At the r²SCAN level, the (11-20) facet of ThCu2 (space group P6/mmm) (10.8 Å thick) shows a surface energy of 1.62 J/m².

At the PBE level, the (110) facet of tetragonal GeO2 (6.3 Å thick) shows a surface energy of 0.60 J/m².

According to PBE, the (100) facet of GeSiO4 (space group P21) (13.2 Å thick) has a surface energy of 1.49 J/m².

According to PBE+D3(BJ), the (0001) surface of Li3Al2 (space group R-3m) (14.1 Å film) (remark: doubtful: it includes the strain energy of another functional's geometry) has a surface energy of 2.18 J/m².

At the PET-MAD-S 1.6 (machine-learned potential) level, the (100) facet of ZrTiGeSi3 (space group C2) (4.3 Å thick) shows a surface energy of 1.34 J/m².

At the PBEsol level, the (11-20) facet of GaAl2Sb3 (space group P3m1) (6.5 Å thick) shows a surface energy of 0.63 J/m².

According to revPBE, the (010) facet of Si2GeN4 (space group P21/m) (5.9 Å thick) (remark: doubtful: it includes the strain energy of another functional's geometry) has a surface energy of 2.16 J/m².

According to LDA, the (10-10) surface of Sn3SeTe2 (space group P-3m1) (3.8 Å film) (remark: doubtful: it includes the strain energy of another functional's geometry) has a surface energy of 0.62 J/m².

According to r²SCAN, the (111) facet of fluorite-type CoSi2 (space group Fm-3m) (9.3 Å thick) has a surface energy of 1.73 J/m².

As measured, Ag (Fm-3m) has a mean surface energy of 1.12 J/m² (solid at melting point). At the SCC-DFTB (tight binding) level, the (001) facet of Ag (4.0 Å thick) shows a surface energy of 1.22 J/m².

At the PBE level, the (001) facet of SnS2 (space group Fd-3m) (10.6 Å thick) shows a surface energy of 0.29 J/m².

At the PBEsol level, the (11-20) facet of AgBiS2 (space group R-3m) (6.2 Å thick) shows a surface energy of 0.39 J/m².

At the PET-OMat-S (machine-learned potential) level, the (110) facet of Pb3Se2Te (space group I4/mmm) (6.2 Å thick) shows a surface energy of 0.08 J/m².

At the MACE-MPA-0 (machine-learned potential) level, the (100) surface of NbAs (space group I41md) (6.9 Å film) shows a surface energy of 2.04 J/m².

According to r²SCAN, the (10-10) facet of merenskyite (PdTe2) (7.1 Å thick) (remark: doubtful: it includes the strain energy of another functional's geometry) has a surface energy of 0.30 J/m².

At the MACE-MPA-0 (machine-learned potential) level, the (010) facet of W2Ag (space group Fmmm) (6.6 Å thick) shows a surface energy of 1.79 J/m².

According to PET-OMat-S (machine-learned potential), the (110) facet of fct CoPt (3.8 Å thick) has a surface energy of 2.12 J/m².

According to LDA, the (100) facet of Sr2Pt2Cd (space group Immm) (6.8 Å thick) (remark: doubtful: it includes the strain energy of another functional's geometry) has a surface energy of 0.98 J/m².

According to PBE, the (100) facet of tetragonal Fe2As (space group P4/nmm) (5.5 Å thick) has a surface energy of 1.37 J/m².

According to r²SCAN, the (110) facet of roquesite (CuInS2) (7.9 Å thick) (remark: doubtful: it includes the strain energy of another functional's geometry) has a surface energy of 0.51 J/m².

According to RPBE, the (11-20) facet of Sn2CGe (space group R3m) (6.0 Å thick) (remark: doubtful: it includes the strain energy of another functional's geometry) has a surface energy of 0.18 J/m².

According to PW91, the (111) facet of antifluorite Mg2Ge (space group Fm-3m) (14.8 Å thick) (remark: doubtful: it includes the strain energy of another functional's geometry) has a surface energy of 0.57 J/m².

At the MACE-MPA-0 (machine-learned potential) level, the (100) facet of Ta2O5 (space group Cmmm) (9.7 Å thick) shows a surface energy of 0.69 J/m².

At the PBE level, the (0001) facet of BaPb3 (space group R-3m) (14.3 Å thick) (remark: doubtful: it includes the strain energy of another functional's geometry) shows a surface energy of 0.39 J/m².